* 4H-SiC [P6_3mc], pair made of substitutional P on the Si site and a native C interstitial (P_Si–C_i), 4H polytype, charge +1, spin 1, on the hexagonal site of Si, about Cs symmetry, nucleus: C with 1 C at 1.36 Å, 1 P at 1.70 Å and 1 Si at 1.82 Å, part of the defect, 1.36 Å from the atom with the most spin: r2SCAN on HSE06 geometries (remark: in a test radical the isotropic part was over 25% off the all-electron value) ¹³C isotropic hyperfine parameter a_iso 44.1 MHz, anisotropic ¹³C HFC A_aniso (A∥ = A_iso + 2A_aniso) 25.8 MHz
* bare Ir(111), Si atom (bonded to 2 N and 2 C) of intact adsorbed SiMe2(NMe2)2, coverage 0.98 per nm²: r2SCAN+rVV10 silicon–nitrogen bond length 1.81 Å, shortest Si–C bond length 1.85 Å, longest Si-C bond distance 1.88 Å, height h above the top non-H atom of the adsorbate-free slab 3.2 Å
* lone Sc atom on a substrate-free pristine hexagonal bilayer SiO2 membrane: rev-vdW-DF2 on r2SCAN+rVV10 geometries (remark: the same calculation in r2SCAN+rVV10 missed its lab check) binding energy at the global-minimum site with respect to the free atom, positive if bound 0.56 eV, saddle-point energy for permeation relative to the free atom 0.78 eV
* polar o-phase (Pca21) Hf0.5Zr0.5O2 (111) film with 4 layers of metal ions and vacuum on both sides, polar axis [001], Hf planes alternating with Zr planes, 1×2 cell, 1 × (O²⁻ adsorbed on the + face, O²⁻ removed from the − face) per 91 Å² cell: one-shot HSE06 on r2SCAN+rVV10 orbitals and geometries (remark: this method missed its lab check; the k-mesh can miss a band edge) ionization energy from the bulk VBM at the positive polar surface 8.07 eV, IP (bulk VBM, P⁻ surface) 7.89 eV
* Si(100)-(2×1):H, one H per surface dimer atom, reaction Si-H* + AlMe3 → Si-AlMe2* + CH4 (ligand exchange on a hydrogen-ended surface), 1.18 nm² surface cell: RPBE//r2SCAN+rVV10 (remark: not checked against measurements) forward reaction barrier from the adsorbed state 0.99 eV, ΔE‡ measured from the infinitely separated reactants 1.22 eV, reverse activation energy from the adsorbed products 1.44 eV, energetic span of the reaction path, desorption included (largest rise from any state to a later one) 1.22 eV
* Ba3Al2Sn2 [Immm], relaxed using the r2SCAN functional, a the shortest axis and c the longest: r2SCAN+SOC specific Sharvin conductance, (001) plane 0.0455 ×10¹⁵ S/m², specific Sharvin conductance, (100) plane 0.196 ×10¹⁵ S/m², specific Sharvin conductance, (010) plane 0.149 ×10¹⁵ S/m², specific Sharvin conductance, (110) plane 0.187 ×10¹⁵ S/m², specific Sharvin conductance, (101) plane 0.192 ×10¹⁵ S/m², specific Sharvin conductance, (011) plane 0.145 ×10¹⁵ S/m²
* dissociative electron attachment to gas-phase ZrCl2(OH)2 producing ZrCl2(OH)⁻ and OH: CCSD(T)//ωB97X-D3(BJ) (remark: not checked against measurements) thermochemical onset at 0 K 4.35 eV
* monoclinic ZrO2, native Zr interstitial (Zr_i), charge +2, atom: Zr with 7 O at 2.06 to 2.28 Å, 4.3 Å from the defect: r2SCAN ΔSCF (remark: such values missed their lab check, which had only other elements; less sure, as charge may have moved towards the hole) ΔBE(Zr 3d) vs. defect-free bulk 0.16 eV, screening contribution to the Zr 3d binding-energy shift with respect to the pristine crystal -0.30 eV
* wurtzite GaN, vacancy-mediated Sn diffusion on the Ga sublattice, path: the lowest for long-range travel within one plane, charge -2: HSE06 (remark: a rival form or path lies close; not checked against measurements) lowest principal component of the activation elastic dipole tensor, transition state minus the orientation average of the ground state (positive if the crystal expands) -6.7 eV, middle eigenvalue of ΔP = P_saddle − ⟨P_ground state⟩, with ⟨ ⟩ the average over orientations (positive for lattice expansion) 3.7 eV, ΔP_max, largest principal elastic dipole of the transition state after subtracting the orientation-averaged ground-state dipole (positive for dilatation of the crystal) 7.6 eV
* non-crystalline Si3N4 with 4.3 surface NH2 and 4.3 surface NH per square nanometer, reaction [C2H3O2]* + HfCp(OMe)3 → OMe* + [C2H3O2]Hf(C5H5)(OMe)2 (HfCp(OMe)3 = (cyclopentadienyl)trimethoxohafnium) at a full inhibitor layer of acetic acid (bound by AcOH + NH2* → C2H3O2* + NH3; 4.3 per nm²), 1.16 nm² supercell: optB88-vdW//r2SCAN+rVV10 (remark: not checked against measurements; its edge-sharing tetrahedra may be unusually reactive; one patch of a glass that a learned potential made; the slab has a lower form) E(separated products) − E(separated reactants) -0.30 eV
* Gd-doped tetragonal (P42/nmc) ZrO2 with Gd on 6.25% of cation sites and compensating vacancies on 1.56% of O sites, relaxed lattice parameters and positions (zero stress), one Zr30Gd2O63 SQS, no configurational averaging: r2SCAN+rVV10 (remark: not checked against measurements) orientationally averaged ε∞ 5.05
* 2H-WS2 [P6_3/mmc], substitutional Nb on the W site (Nb_W): r2SCAN+rVV10 with HSE06 band edges (remark: a further charge may be stable; this method missed its lab check) most positive thermodynamically stable charge state 0.00 e, lowest stable defect charge state -1 e